AlInO$_4$Sr in R$\bar{3}$; r2SCAN; ρ: 4.53 g cm⁻³; E$_{compound}$ − E$_{competing}$ phases: 103 meV per atom; E$_{coh}$ per atom: 5.42 eV per atom
Bi$_6$Ca$_5$Cl$_6$NiO$_{12}$ in Amm2, without spin polarization; r2SCAN+rVV10; ρ: 5.91 g cm⁻³; E$_{coh}$ per atom: 4.55 eV per atom
FeOs in P-6m2; r2SCAN; ρ: 15.67 g cm⁻³; E$_{coh}$ per atom: 6.24 eV per atom; electronic DOS g(E$_F$): 0.734 per eV per atom
La2Te3 in Pnma; r2SCAN+rVV10; ρ: 6.42 g cm⁻³; E$_{coh}$ per atom: 5.08 eV per atom; vs measured: La2Te3 (I-43d): cohesive energy 4.76 eV per atom (heats of formation); La2Te3 (Th3P4-defect structure, I-43d): density 6.6 g/cm³
Fe$_5$V$_3$Zn$_2$ in Cmmm; r2SCAN; ρ: 7.39 g cm⁻³; E$_{compound}$ − E$_{competing}$ phases: 77 meV per atom; E$_{coh}$ per atom: 4.07 eV per atom; electronic DOS g(E$_F$): 0.63 per eV per atom
Nb$_2$SbTi$_3$ in P$\bar{1}$; r2SCAN; ρ: 6.96 g cm⁻³; E$_{compound}$ − E$_{competing}$ phases: 7 meV per atom; E$_{coh}$ per atom: 5.20 eV per atom; electronic DOS g(E$_F$): 0.99 per eV per atom
VGaSi2 in C2; r2SCAN; ρ: 5.09 g cm⁻³; E$_{compound}$ − E$_{competing}$ phases: 165 meV per atom; E$_{coh}$ per atom: 4.40 eV per atom; electronic DOS g(E$_F$): 0.36 per eV per atom
In$_3$O$_3$Y in P2$_1$/m; r2SCAN; ρ: 5.84 g cm⁻³; E$_{compound}$ − E$_{competing}$ phases: 201 meV per atom; E$_{coh}$ per atom: 4.68 eV per atom; electronic DOS g(E$_F$): 0.17 per eV per atom